Calculated properties

amorphous In-Ga-Zn-O (In:Ga:Zn = 2:1:2), hydroxyl's H at interstitial H (charge -1; with two electrons trapped on metals); r2SCAN (remark: such values missed their lab check, which had only other elements; a learned potential made the glass; most sites may ionize in a larger cell; some sites aren't minima in HSE06; most sites include a lasting rearrangement of the glass; most sites are probably less stable than at charge +1); absolute ²H quadrupole coupling constant C_Q, averaged over the 3 sites where the attached O is coordinated by 1 In and 2 Zn: 0.240 MHz
amorphous InGaZnO4, H on metal at an O vacancy holding two H (charge +2); r2SCAN (remark: such values missed their lab check, which had only other elements; a learned potential made the glass; some sites aren't minima in HSE06; some sites include a lasting rearrangement of the glass); absolute ²H quadrupole coupling constant C_Q, averaged over 15 sites: 0.053 MHz; smallest absolute ²H quadrupole coupling constant C_Q among 15 sites: 0.025 MHz; highest absolute value of C_Q(²H) across 15 sites: 0.073 MHz; ²H C_Q magnitude std. dev. (1σ, 15 sites): 0.012 MHz; size of the quadrupole coupling C_Q of ²H (mean over the 4 sites where it's bonded to 2 In): 0.047 MHz; size of the quadrupole coupling C_Q of ²H (mean over the 4 sites where it's bonded to 1 In and 1 Ga): 0.056 MHz
amorphous In-Ga-Zn-O (In:Ga:Zn = 3:1:2), hydroxyl's H at interstitial H (charge +1); HSE06 on r2SCAN geometries (remark: such values missed their lab check, which had only other elements; a learned potential made the glass; some sites aren't minima in HSE06; some sites include a lasting rearrangement of the glass); size of the quadrupole coupling C_Q of ²H (mean over the 5 sites where its O is bonded to 3 In): 0.249 MHz